| Crystal | Symmetry | System | Functional | Remark | Result |
|---|---|---|---|---|---|
| Mg substituting for Al at the Σ11 (113)[1-10] symmetric tilt grain boundary in L12 Al3Sc | - | one solute atom per 1.11 nm² | RPBE | not checked against measurements | minimum segregation energy over all sites, relative to a substitutional site in bulk Al3Sc (negative if bound) -0.13 eV |
| near-interfacial Si_i defect in a SiO2/Si3N4 stack | - | 2.3 Å into the amorphous Si3N4 from interface 1, bonded to 2 N at charge +2, bonded to 1 N + 3 Si at charge -2, Fermi level at the VBM of amorphous Si3N4, against Si | HSE06 hybrid DFT | one site in one model; includes a wider rearrangement of the stack; not checked against measurements | formation energy of the -1 charge state 5.59 eV |
| ligand exchange reaction [Pb(C3H4N2)(H2O)3]²⁺ + C3H4N2 → [Pb(C3H4N2)2(H2O)2]²⁺ + H2O in water | - | ligand, in any protonation state: imidazole | DLPNO-CCSD(T)/CBS//B3LYP-D4 plus ωB97M-V/SMD solvation with no outer waters | the same calculation in ωB97M-V/SMD missed its lab check; the method's mean absolute error on like measurements is 9.5 log units | common logarithm of the equilibrium binding constant at 25 °C 1.5 |
| α-cristobalite SiO2(101) with 4.9 single silanols per nm² | - | band of the Si-O stretch of OH bonded to Ru and Si (one mode per cell) at the reacting site after the step O-H* + Ru(EtCp)(dmpd) → O-Ru(EtCp)* + Hdmpd (dmpd = 2,4-dimethylpentadienyl), 1.6 nm² cell | r2SCAN+rVV10 | not checked against measurements; the product may have lower forms | IR intensity per cell with the field normal to the surface 27 km/mol |
| an O vacancy near the interface of Al-doped HfO2/SiO2 on Si(001) | - | 2.3 Å into the amorphous SiO2 from interface 2, the first interface of SiO2 with HfO2, total charge 0, reaction: Si-Si + H2 → Si-H + H-Si | RPBE + transition-state theory with a kT/h prefactor | one path at one site in one model; not checked against measurements | decadic logarithm of the forward rate constant in 1/s, corrected for zero-point energy, at 125 °C -10.6; decadic logarithm of the forward rate constant in 1/s, corrected for zero-point energy, at 400 °C -0.7; log10 k_−1 (k_−1 in s⁻¹, reverse step, ZPE-corrected) at 125 °C -16.3; log10 k_−1 (k_−1 in s⁻¹, reverse step, ZPE-corrected) at 400 °C -4.2 |
| aq. Br2 oxidation of Al(OH)2(H2O)-AsH2 (Al-As bond, AlAs cluster model) | - | 3 additional explicit water molecules, 1 M etchant, stepwise oxidation | ωB97M-V/C-PCM//B3LYP-D4 | this method missed its lab check; includes the metal's uptake of water; the metal may hold too few waters | G(reactant complex) − G(separated reactants) at 25 °C -2.2 kJ mol⁻¹; relative Gibbs free energy of INT1 vs. separated reactants (bond intact, oxidant split, no new non-water group on the metal, 25 °C) -207.9 kJ mol⁻¹; Gibbs energy of intermediate II relative to the separated reactants, post-oxidant-cleavage, bond intact, no new non-water group on the metal, 25 °C -200.3 kJ mol⁻¹; ΔG(TS3, Al–As cleavage) vs. separated reactants at 25 °C -200.6 kJ mol⁻¹; ΔGPC relative to isolated reactants (T = 25 °C) -272.7 kJ mol⁻¹ |
| clean AlAs(001) with the c(4×4)β reconstruction | - | neutral In atom on Al's site, periodic surface cell, 1.28 nm² | r2SCAN+rVV10 | this method missed its lab check | energy change on moving the solute from the ninth to the third atomic layer (negative if favourable) -0.22 eV; subsurface segregation energy from the ninth to the fifth atomic plane (negative if favourable) -0.05 eV; subsurface segregation energy from the ninth to the seventh atomic plane (negative if favourable) -0.05 eV |
| Ge | - | (C_Ge + P_Ge) complex, at the measured lattice, charge -1, C3v symmetry, local vibrational mode: the 2nd highest of 2, 2-fold degenerate | r2SCAN meta-GGA | - | kinetic energy distribution (KED) fraction for the P atom in the defect 0.73; mode KE fraction on one Ge at 2.37 Å from defect P (max. of 3 values) 0.08; 2nd largest fractional contribution to the mode kinetic energy among the 3 Ge neighbours 2.37 Å away from the P of the defect 0.08; 3rd highest kinetic energy distribution (KED) fraction among the 3 germanium atoms 2.37 Å from the defect's phosphorus 0.08 |
| wet-etch step in which H2O2 cleaves the In-N bond of InCl2(H2O)-NHIn(OH)2(H2O), a cluster representing InN, in water without breaking its own O-O bond | - | microsolvated by 3 extra waters, 1 mol/L etchant, metal binds the entering ligand first | ωB97M-V/SMD//B3LYP-D4 | this method missed its lab check; the metal has fewer neighbors than in many solids, so may react far more easily than its film; the metal may hold too few waters; ωB97M-V's barriers on metals are below measured ones; forms with a further bridge, which can be much lower, were left out | in vacuo electronic energy contribution to the free energy of activation at 25 °C 47.1 kJ mol⁻¹; continuum solvation contribution to the Gibbs energy of activation at 25 °C 19.0 kJ mol⁻¹; ZPE contribution to ΔG‡ at 25 °C -5.3 kJ mol⁻¹; thermal enthalpy contribution to the Gibbs free energy of activation at 25 °C -1.4 kJ mol⁻¹; activation entropy term −TΔS‡ at 25 °C 1.9 kJ mol⁻¹ |
| CH2CCHNH2 on the θ-CuAl2(101) surface terminated by Al and Cu | - | - | r2SCAN+rVV10//rev-vdW-DF2 | the same calculation in rev-vdW-DF2 missed its lab check | Ead (negative = bound) -2.65 eV; reaction energy to form it from the gases CH4, NH3 and H2 3.35 eV |
| Sr/Zr co-substituted wurtzite GaN with cation-site fractions of 8.33% Sr and 8.33% Zr | - | cell and ions relaxed to zero stress, single Ga40Sr4Zr4N48 SQS cell | r2SCAN+rVV10 | not checked against measurements | ε⊥(0) relative to c at fixed strain 11.02; c-axis static dielectric constant, strain-clamped 12.87 |
| Si• with Ge, O and Si back bonds near the interface of HfO2/SiO2 on Si0.5Ge0.5(001) coherently strained to Si | - | 0.7 Å into the Si0.5Ge0.5 from interface 1, the upper (001) face of Si0.5Ge0.5 against SiO2, total charge 0, reaction: Si• + NH3 → Si-NH2 + H | HISS | one path at one site in one model; the released atom ends up bonded, not free; more than one step, with one saddle converged; not checked against measurements | backward barrier 1.62 eV |
| CH3CH(CH3)OH* → CH3CH(CH2)OH* + H* on Ir(111) precovered with 2.9 PF3/nm² | - | cell cross-section 1.03 nm^2 | harmonic transition-state theory on RPBE//rev-vdW-DF2 | any barrier to entering the layer is left out; may be too fast, as any rise to the separated fragments isn't counted | log10 of the reactive uptake coefficient at 300 °C, excluding site blocking by the layer -14.8 |
| bare (110)-oriented Mo | - | band of the wag of H bonded to Mo and Si (the higher in wavenumber of 2 such; one mode per cell) at the reacting site before the step SiH2Cl* → SiH2* + Cl* (earlier: SiH2Cl2 dissociates at its bond to Cl), supercell cross-section 1.1 nm² | rev-vdW-DF2 | not checked against measurements | IR intensity per cell with the field normal to the surface 8.6 km/mol |
| hydroxylated hexagonal La2O3(0001), with 10.0 OH per nm² | - | O atom (in C4H13N2OTi; bonded to H and Ti; accepting an H bond from O) of the adsorbed product of the step O-Ti(NMe2)3* + H2O → O-Ti(NMe2)2(OH)* + HNMe2 (earlier: Ti(NMe2)4 binds at O-H and loses NMe2 as HNMe2), coverage 0.83 per nm² | HSE06 ΔSCF on r2SCAN+rVV10 geometries | its lab check passed, but had no case like this; one of several forms of this termination; the surface is metastable, as it has a lower form; the product may have lower forms; a little less sure, as it converged slowly | O 1s binding energy (referenced to the vacuum level of the adsorbate-free surface, calibrated to one measured line) 534.89 eV |
| a shorted capacitor of polar (Pca21) Hf0.5Zr0.5O2 (001) between Ta-ended TaN(111) electrodes | - | 8 cation planes thick, ordered alloy, rock-salt TaN strained to fit the film, abrupt single-domain model, polarization counted from cubic fluorite, with 1/2 N added for each outermost cation at its top interface, polarized away from the top interface, planes counted from the interface that the polarization points away from | r2SCAN+rVV10 | not checked against measurements; an electrode reconstructed | layer-averaged cation Bader charge (cation layer 7) 2.66 e; layer-averaged cation Bader charge (cation layer 8) 2.16 e |
| 4H-SiC | - | point defect Ca_C, 4H polytype, off-center Ca on the hexagonal C site, charge state +2, free-carrier scattering neglected, defect concentration 1×10²⁰ cm⁻³, directionally averaged | PBEsol (partly with r2SCAN force constants) + T-matrix and Boltzmann transport | the same calculation in r2SCAN missed its lab check on dopants that give free carriers; the defect's scattering is probably a little low; may not be converged in the phonon mesh; rough, as its electronic state depends on the k-points | κ_lat at room temperature with the defect modeled as a pure force-constant perturbation 146 W/m-K |
| (10-10) LaCl3 | - | reaction La(CF3COO)2* + Cl* → La vacancy + LaCl(CF3COO)2(g) at a top La atom (originally bonded to 8 Cl), 1.96 nm^2 surface supercell | RPBE//r2SCAN+rVV10 | not checked against measurements | E_des of the etch product 1.82 eV |
| [MoOCl2(OH)3]²⁻, H⁺/[MoCl2(OH)4]²⁻ couple in aqueous solution | - | - | ωB97M-V/SMD//B3LYP-D4 with no outer waters | this method missed its lab check; the method's mean absolute error on like measurements is 0.49 V | standard redox potential (vs. SHE) 0.01 V |
| amorphous In-Zn oxide (In:Zn = 2:1) | - | O atom (bonded to 3 In and 1 Zn; 3.06 Å from the defect) at interstitial H (charge -1; as a hydroxyl; nearest metals Zn at 2.2 Å, In at 2.3 Å, In at 2.4 Å, In at 2.6 Å and Zn at 2.7 Å) | LAK on r2SCAN geometries | such values missed their lab check; a learned potential made the glass; it may ionize in a larger cell; metals trap two of the electrons, and in HSE06 such forms are almost never as stable as charge +1; includes a lasting rearrangement of the glass; the sign means little, as η is near 1 | electric quadrupole coupling constant C_Q of the O-17 nucleus -1.78 MHz |
| amorphous In-Ga oxide (In:Ga = 1:2) | - | O atom (bonded to 2 In and 1 Ga at 1.80 to 2.22 Å), defect-free, quenched sample 7 | HSE06 on r2SCAN geometries | such values missed their lab check; a learned potential made the glass | electric quadrupole coupling constant C_Q of the O-17 nucleus 4.60 MHz |
| amorphous Ga-Zn-O with Ga:Zn = 1:1 | - | O atom (bonded to 2 Ga and 2 Zn; 2.67 Å from the defect) at interstitial H (charge -1; as H on metal; nearest metals Ga at 1.6 Å, Zn at 2.1 Å, Ga at 2.9 Å, Zn at 3.0 Å and Zn at 3.3 Å) | r2SCAN meta-GGA | not checked against measurements; a learned potential made the glass; usually not the lowest form at this charge; without the cell's charged background, about 0.2 eV higher per unit of positive charge; with the core hole its sign may differ | O 1s binding energy shift in the initial-state approximation, relative to the O mean in the pristine film 0.03 eV; initial-state O 1s core-level shift (CLS) from the same atom's binding energy in the pristine structure -0.05 eV |
| amorphous Ga-Zn-O with Ga:Zn = 2:1 | - | O atom (bonded to 2 Ga and 1 Zn; 3.41 Å from the defect) at an O vacancy (charge 0; the missing O was bonded to 3 Ga; nearest metals Ga at 1.4 Å, Ga at 1.9 Å, Ga at 2.7 Å, Zn at 3.2 Å and Ga at 3.5 Å) | r2SCAN meta-GGA | not checked against measurements; a learned potential made the glass; with the core hole its sign may differ | O 1s binding energy shift in the initial-state approximation, relative to the O mean in the pristine film -0.41 eV; initial-state O 1s core-level shift (CLS) from the same atom's binding energy in the pristine structure -0.26 eV |
| CoAl | Pm-3m | stretched equally in all directions within (111), thickness unconstrained | DFT (PBEsol) | not checked against measurements | ideal biaxial strength (first maximum of the true stress) 35.4 GPa; biaxial ε_eng at σ_peak 20 % |
| amorphous phase of In-Ga-Zn-O with 5:1:6 cation stoichiometry | - | O atom (neighbours Zn at 1.90 Å (which has 4 O), Zn at 1.90 Å (4 O), Zn at 2.00 Å (4 O), Zn at 2.05 Å (4 O)), defect-free quenched configuration #6, spectral broadening 1 eV, measured ZnO peak used as the energy calibration standard | r2SCAN with half a core hole | not checked against measurements; a learned potential made the glass | O K-edge XANES peak height (absolute cross section, peak 1 of 4) 0.98 Mb; O K-edge XAS peak cross-section (peak 2 of 4) 1.18 Mb; photoabsorption cross-section σ at the 3rd of 4 O K-edge peaks 0.53 Mb; O K-edge NEXAFS peak height (absolute cross section, 4th of 4 peaks) 0.56 Mb |
| SiH2I2* → SiH2I* + I* on Si-terminated PtSi(011) (b < a < c) with 5.1 F nm⁻² preadsorbed | - | cell cross-section 1.58 nm^2 | optB88-vdW//rev-vdW-DF2 | the same calculation in rev-vdW-DF2 missed its lab check on clean surfaces' barriers; the barrier may be too high, as the path starts above the reactants' lowest state; the surface itself rearranges; the layer rearranges into a higher form than its reference, and a lower one may exist; it binds differently on the clean surface | transition-state energy relative to that on the clean surface, both referenced to the gas phase 0.96 eV |
| thermal atomic layer deposition of Pt on Pt(111) from Pt(CH2CHCH2)2 and O3, with Pt(CH2CHCH2)2 dosed first | - | doses: 10 Pa for 2 s then 100 Pa for 10 s, with 5 s purges | a mean-field microkinetic model on RPBE//rev-vdW-DF2 (worse than guessing on published processes) | this model missed its lab check; the precursor already loosens a ligand as it lands; the model has no sink for the precursor's carbon, so any that stays limits growth; saturation is unsure, as dense layers rebuild the surface; etching; that may be false, as this functional puts deposition too far uphill; etching may be this functional's error | net Pt deposition per ALD cycle at 400 °C -6.2e+06 atoms/nm² |
| monoclinic HfO2 | P21/c | vanadium on the Hf site, charge -2, spin 3/2, about C1 symmetry, nucleus: Hf with 7 O at 2.01 to 2.27 Å, 3.11 Å from the atom with the most spin | DD-PBE0 on HSE06 geometries | hardly checked against measurements for such a metal; the isotropic part lacks core polarization | ¹⁷⁷Hf Fermi contact hyperfine interaction 3.64 MHz; dipolar ¹⁷⁷Hf hyperfine coupling constant T (A∥ = a_iso + 2T) 0.09 MHz |
| amorphous phase of In-Ga-Zn-O with 4:1:1 cation stoichiometry | - | O atom (bonded to 3 In and 1 Zn; 3.46 Å from the defect) at an O vacancy with one H 3.6 Å away (charge -1; as H on metal; the missing O was bonded to 2 In, 1 Ga and 1 Zn; the metals nearest to the vacant site are Zn at 1.8 Å, In at 1.8 Å, Zn at 2.5 Å, In at 2.7 Å and In at 3.5 Å) | HSE06 on r2SCAN geometries | such values missed their lab check; a learned potential made the glass; it may ionize in a larger cell; metals trap two of the electrons, and in HSE06 such forms are almost never as stable as charge +1 | electric quadrupole coupling constant C_Q of the O-17 nucleus 2.71 MHz |
| N_O near the interface of the SiO2-capped polar faces of Al0.25Ga0.75N | - | 5.5 Å into amorphous SiO2 from interface 2 (N face, (000-1), of Al0.25Ga0.75N), site bonded to 2 Si | HSE06 hybrid DFT | one site in one model; its depth differs with its charge; this method missed its lab check | Hubbard U of the defect level, U_eff, with q = 0 as the middle charge state 0.24 eV |
| monoclinic ZrO2 | P21/c | Sc on Zr's site next to Ti on Zr's site, charge 0, spin 1/2, about C1 symmetry, nucleus: O with 3 Zr at 2.04 to 2.18 Å, 2.9 Å from the atom with the most spin | HSE06 hybrid DFT | a lower, rearranged state exists | Np↑ − Np↓ in the atom's PAW sphere 0.025 electrons |
| alpha-Al2O3 | R-3c | Hf on Al's site next to interstitial H, net spin 0 μB at charge +2 and 1 μB at charge +1, in a metastable form at charge +1 | DD-r2SCAN | one charge is never the lowest (negative U); the pair isn't bound at some charges; such values missed their lab check | lattice relaxation energy in charge state +2, starting from the relaxed structure of charge state +1 1.19 eV; Huang–Rhys factor S for relaxation in charge state +2 from the geometry of charge state +1 15; energy of the effective phonon mode at charge +2, 1D configuration coordinate for the +2/+1 transition 68 meV; lattice relaxation energy in charge state +1, starting from the relaxed structure of charge state +2 1.21 eV; Huang–Rhys factor S for relaxation in charge state +1 from the geometry of charge state +2 16; energy of the effective phonon mode at charge +1, 1D configuration coordinate for the +2/+1 transition 66 meV |